Q: What does HSE06+D3 give for WTeSe (Pnma, orthorhombic) (ISPIN = 1)?
A: The volume is 22.1 Å³ per atom.

Task: estimate the DFT-r2SCAN result for W₇GeSi₄ (P4/nmm, tetragonal).
Answer: net magnetic moment 0.00 μB per atom

Q: What does DFT-r2SCAN give for DyTaN2S (P3m1)?
A: The volume is 14.8 Å³ per atom.

Task: estimate the DFT-PBEsol result for ScHfInN (P-6m2).
Answer: phonon-limited resistivity at 300 K along the best direction 8.49 μΩ cm, ratio of the highest to the lowest resistivity by direction 11.86, phonon-limited resistivity at 77 K by Ziman's formula 1.60 μΩ cm, rise of the phonon-limited resistivity with temperature at 300 K 0.401 % per K, Drude lifetime of the electrons at 300 K 26.4 fs and plasma energy in PBEsol 3.90 eV